hexagonal Sc5Al3N8 (P-6m2, hexagonal) (ordered, space group P-6m2, 25% unlike pairs) was studied in PET-MAD-S 1.6 (machine-learned potential), where its ΔE relative to the P-6m2 ordered structure (75% unlike pairs) equals -37.15 meV atom⁻¹.